First-principles data

* amorphous GaZnO_x (Ga/Zn = 1/1), Ga atom (bonded to 4 O; 3.65 Å from the defect) at an O vacancy holding one H (charge +1; as H on metal; the missing O was bonded to 2 Ga and 1 Zn; nearest metals Ga at 1.8 Å, Zn at 2.0 Å, Ga at 3.1 Å, Ga at 3.5 Å and Zn at 3.6 Å): HSE06 on r2SCAN geometries (remark: such values missed their lab check; a learned potential made the glass) ⁷¹Ga C_Q -9.8 MHz